Calculated properties

r2SCAN meta-GGA gives the (401) facet of monoclinic Hf5Sn2 (space group C2/m) a surface energy γ of 1.6 J m-2.